{"formula": "tetragonal BaEuCu2Se2F2", "sg": "P4mm, tetragonal", "case": "(1,1) superlattice", "xc": "SevenNet-0 (machine-learned potential)", "B_0 [GPa]": 59}
{"formula": "rhombohedral ordered Ta1.5Nb1.5Te", "sg": "R-3, rhombohedral", "case": "(2,2) superlattice", "xc": "r²SCAN", "electronic density of states near the Fermi level (within about 0.4 eV) [states/eV per atom]": 0.493}
{"formula": "tetragonal CoNi", "sg": "P4/mmm, tetragonal", "case": "(3,3) superlattice", "xc": "MACE-MPA-0 (machine-learned potential)", "atomic volume [Å^3/atom]": 11}
{"formula": "orthorhombic Zr6Ga2CN", "sg": "Amm2, orthorhombic", "case": "(2,2) superlattice", "xc": "r²SCAN", "formation energy from the elements [eV atom⁻¹]": -1.0}